| crystal | symmetry | case | method | remark | result |
|---|---|---|---|---|---|
| α-cristobalite SiO2(101) with a single-silanol surface concentration of 4.9 × 10¹⁴ cm⁻² | - | reaction In-O-H* + SiCl4 → In-O-SiCl3* + HCl (next cycle's ligand exchange; following O-H* + InMe3 → O-InMe2* + CH4 and then O-InMe2* + H2O → O-InMe(OH)* + CH4 and then O-InMe(OH)* + H2O → O-In(OH)2* + CH4; the grafted In is bonded to one O and one OH of the surface), 1.63 nm² cell | r²SCAN+rVV10 | this method missed its lab check on barriers; a lower path may exist; other bonds change too; the starting surface has a lower form | activation barrier from an intermediate 1.17 eV; E(TS) − E(separated reactants) -0.17 eV; reverse activation energy from an intermediate 1.36 eV |
| free-standing α-PbO2-type (Pbcn) GeO2(110) slab with 2 cation layers | - | indexed on a 4.3 × 5.3 × 4.8 Å cell, bare | HSE06 on r²SCAN+rVV10 geometries | not checked against measurements; the k-mesh can miss a band edge | average ionization potential of the two surfaces 8.94 eV; E_vac − E_CBM averaged over both faces 5.01 eV; calculated bandgap energy (counting any surface states) 3.92 eV |
| the reaction Rh(CH2CHCHCH2)(Cp)* → Rh(cyclo[CCHCHCHCH])(CH2CHCHCH2)* + H* on Rh(111) precovered with 7.6 CO per nm² | - | 1.57 nm² cell | harmonic transition-state theory on optB88-vdW//rev-vdW-DF2 | the same calculation in rev-vdW-DF2 missed its lab check on clean surfaces' barriers; the barrier may be too low, as DFT didn't follow the whole path; may be too fast, as any rise to the separated fragments isn't counted | log10 of the reactive uptake coefficient at 300 °C, excluding site blocking by the layer 0.0 |
| Pt | Fm-3m | surface step with line direction [010] on the (100) plane, unreconstructed, one layer high, from the vicinal (501) surface with terraces 9.8 Å wide | r²SCAN+rVV10 on rescaled PBEsol geometries | such dipoles came out smaller than the few measured ones | dipole moment per step-edge period μ_step (positive for a work function decrease) 0.198 D |
| uncoated beta-Mo2N(001) | - | ordered monolayer of the thiol C8H18S (R-SH → RS* + ½ H2, R = octyl), 5.54 molecules per nm², 1 per cell | BEEF-vdW on rev-vdW-DF2 geometries | not checked against measurements; r2SCAN+rVV10's magnetism here may be an artefact | work function of the surface without the monolayer 4.06 eV |
| GaAs | - | Ni_i diffusion, path: the lowest for long-range travel, charge 0 | PBEsol | - | activation energy for migration 0.37 eV |
| Si3Ge (space group P-4m2) in which Ti replaces 6.25% of the Ge atoms (7.5×10²⁰ cm⁻³) | - | ordered alloy, periodic array of neutral dopants, at the undoped r2SCAN lattice, no spin-orbit coupling | LAK on r²SCAN geometries | not checked against measurements | host-core-aligned shift of the valence band maximum (VBM) with doping -0.116 eV; VBM spectral weight 89 %; titanium character of the valence band edge 13 % |
| clean (110) surface of GaSb | - | reaction AsH2C(CH3)3(g) → AsHC(CH3)3* + H* (dissociative adsorption; AsHC(CH3)3 goes to the Ga atom and H to the Sb atom) at two bonded surface atoms (bare Ga and bare Sb), 1.58 nm² cell | transition-state theory on HSE06-D3(BJ)//r²SCAN+rVV10 | r2SCAN+rVV10 missed its lab check on barriers | log k (base 10, s⁻¹) referenced to the adsorbed state, T = 400 °C 3.4; log k (base 10, s⁻¹) referenced to the adsorbed state, T = 550 °C 5.1; log k (base 10, s⁻¹) referenced to the adsorbed state, T = 700 °C 6.4 |
| RhSi | Pnma | Cl_i diffusion, at rest Cl takes a site of Si and pushes that atom out, in the fastest direction, along [010], under 1 bar of Cl2, as if the solution stayed dilute and no compound formed | PBEsol + harmonic transition-state theory on rescaled r²SCAN geometries and vibrations | not checked against measurements; the small cell strains the saddle, raising its energy; one hop wasn't confirmed by a DFT saddle, so a barrier may be higher | log₁₀ of the permeability Φ (atoms m⁻¹ s⁻¹) at 100 °C -63.3; log₁₀ of the permeability Φ (atoms m⁻¹ s⁻¹) at 400 °C -27.2; log₁₀ of the permeability Φ (atoms m⁻¹ s⁻¹) at 800 °C -10.4 |
| monoclinic HfO2 | P21/c | Ta on Hf's site next to interstitial H, charge -1, spin 1/2, about C1 symmetry, nucleus: O with 3 Hf at 2.08 to 2.24 Å, 1 H at 2.16 Å and 1 Ta at 2.17 Å, 2.17 Å from the atom with the most spin | HSE06 | - | principal component of A(¹⁷O) with the smallest absolute value -3.26 MHz; ¹⁷O HFC principal value A_ii (second largest in magnitude) 5.60 MHz; largest-magnitude principal value of the ¹⁷O hyperfine tensor 7.37 MHz; A_iso^core(¹⁷O) 1.12 MHz |
| cubic diamond (C) | - | O_C-Ge_C complex, charge -1, spin 1/2, about C1 symmetry, nucleus: O with 1 C at 1.31 Å and 1 Ge at 1.71 Å, part of the defect, 1.88 Å from the atom with the most spin | r²SCAN on HSE06 geometries | the sign means little, as η is near 1 | ¹⁷O quadrupole coupling constant -9.09 MHz |
| InP | F-43m | interstitial Ni at the In core of the 90° Shockley partial, Burgers vector 1/6⟨112⟩, line along ⟨110⟩, glide plane (111), core structure: glide set, with the double-period reconstruction, one defect per 16.7 Å of line | r2SCAN | not checked against measurements | bulk defect level (+1/0) above E_v 0.49 eV |
| indium zinc oxide (amorphous, 1 In per 1 Zn) | - | O atom (bonded to 2 In and 1 Zn at 1.93 to 2.19 Å), defect-free, quenched sample 6 | LAK on r²SCAN geometries | such values missed their lab check; a learned potential made the glass | ¹⁷O NMR quadrupolar coupling parameter C_Q 4.77 MHz |
| uncovered monoclinic WO3(001) | - | reaction HfCl4 → HfCl3* + Cl* (dissociative adsorption), 1.08 nm² cell | RPBE//r²SCAN+rVV10 | r2SCAN+rVV10 missed its lab check on barriers; the saddle may be that of another motion | forward barrier, highest climb from a minimum to a saddle point 1.00 eV; apparent barrier referenced to separated reactants 1.23 eV; reverse reaction barrier, largest minimum-to-saddle-point rise 0.03 eV; overall energy barrier (largest rise from any state to a later one) 1.23 eV |
| amorphous In-Ga oxide (In:Ga = 1:5) | - | Ga atom (bonded to 4 O; 3.90 Å from the defect) at interstitial H (charge -1; as H on metal; nearest metals Ga at 1.6 Å, Ga at 2.3 Å, Ga at 2.4 Å, Ga at 2.8 Å and Ga at 3.0 Å) | LAK on r²SCAN geometries | such values missed their lab check; a learned potential made the glass; usually not the lowest form at this charge | ⁷¹Ga QCC (C_Q) -8.4 MHz |
| ZnTe (F-43m) with P replacing 1.56% of the Te atoms (2.8×10²⁰ cm⁻³) | - | periodic array of neutral dopants, at the undoped r2SCAN+rVV10 lattice, no spin-orbit coupling | TASK on r²SCAN geometries | the same calculation in HSE06 missed its lab check | calculated energy gap change due to doping, between the band edges of host character -0.022 eV |